[r2SCAN+U+rVV10] RbCdMnCl5 (C2/c): electron effective mass at 11° from the c axis = 0.47 mₑ, effective mass of electrons along the crystallographic b axis = 0.66 mₑ, conduction-band effective mass 11° off the bc-plane normal = 0.70 mₑ
[r2SCAN+rVV10] Sr₂Mg₂As₃ (C2/m, #12): conduction-band effective mass 20° off the bc-plane normal = 0.39 mₑ, effective mass of electrons along the crystallographic b axis = 0.41 mₑ, electron effective mass at 20° from the c axis = 4.0 mₑ
[r2SCAN+rVV10] Cs₂HgSb₄S₈ (P-1, #2): electron effective mass along a direction 5° from [1−10] = 0.59 mₑ, electron effective mass along a direction 17° from [110] = 1.4 mₑ, electron effective mass at 5° from the c axis = 5.8 mₑ
[DFT (r2SCAN)] Y₂BiSbO₈ (Cmmm, #65): electron effective mass along [100] = 0.29 mₑ, electron effective mass along the c axis = 0.31 mₑ, effective mass of electrons along the crystallographic b axis = 0.52 mₑ
[r2SCAN+rVV10] Tl₂PuBrCl₄ (R-3m, #166): in-plane electron effective mass m*_ab = 16 mₑ
[r2SCAN+rVV10] Lu(OH)₂Br (P2₁/m, #11): electron effective mass along a direction 6° from [101] = 0.84 mₑ, effective mass of electrons along the crystallographic b axis = 0.92 mₑ, electron effective mass along a direction 13° from [10−1] = 2.5 mₑ
[r2SCAN+rVV10] Sr₄GeS₅ (I4, #79): in-plane electron effective mass m*_ab = 0.38 mₑ, electron effective mass along the c axis = 0.78 mₑ
[r2SCAN+rVV10] ordered LiInTe₁.₅Se₀.₅ (C2, #5): electron effective mass along a direction 15° from [10−1] = 0.23 mₑ, effective mass of electrons along the crystallographic b axis = 0.26 mₑ, electron effective mass along a direction 29° from [101] = 0.31 mₑ